{"compound": "MgLiRbS₂", "space_group": "#119", "method": "DFT (PBEsol)", "bulk modulus B_0 [GPa]": 28}
{"compound": "InCaSrNaBr₆", "space_group": "#146", "method": "DFT (PBEsol)", "bulk modulus B_0 [GPa]": 21}
{"compound": "InAgSe₂O₈", "space_group": "#12", "method": "MACE-MPA-0 (machine-learned potential)", "bulk modulus B_0 [GPa]": 36}
{"compound": "BaCaAu2", "space_group": "P4/mmm", "method": "DFT (PBEsol)", "bulk modulus B_0 [GPa]": 46}
{"compound": "AuVTi₂", "space_group": "#123", "method": "SevenNet-0 (machine-learned potential)", "bulk modulus B_0 [GPa]": 124}
{"compound": "Ag₂Hf₂ScY", "space_group": "#2", "method": "PET-MAD-S 1.6 (machine-learned potential)", "bulk modulus B_0 [GPa]": 76}
{"compound": "rock-salt scandium phosphide", "method": "DFT-LDA", "bulk modulus B_0 [GPa]": 110}
{"compound": "NbNi", "space_group": "P4/mmm", "method": "DFT (PBEsol)", "bulk modulus B_0 [GPa]": 210}
{"compound": "Sc₃C₂", "space_group": "#166", "method": "SevenNet-0 (machine-learned potential)", "bulk modulus B_0 [GPa]": 59}
{"compound": "PtPd₅Ge₃", "space_group": "#38", "method": "DFT (PBEsol)", "bulk modulus B_0 [GPa]": 186}
{"compound": "HgMg₂I₄", "space_group": "#166", "method": "vdW-DF2", "bulk modulus B_0 [GPa]": 13}
{"compound": "IrCo₃Ti₄La₂", "space_group": "#38", "method": "PET-OMat-S (machine-learned potential)", "bulk modulus B_0 [GPa]": 98}
{"compound": "PbCdSTe", "space_group": "Cm", "method": "DFT (PBEsol)", "bulk modulus B_0 [GPa]": 58}
{"compound": "GaZnMg₆", "space_group": "#139", "method": "SevenNet-0 (machine-learned potential)", "bulk modulus B_0 [GPa]": 41}
{"compound": "GaCoLaCa", "space_group": "#216", "method": "DFT (PBEsol)", "remark": "not the ground state", "bulk modulus B_0 [GPa]": 49}
{"compound": "Sc₃Na₂RbTe₆", "space_group": "#8", "method": "PET-OMAD-S (machine-learned potential)", "bulk modulus B_0 [GPa]": 32}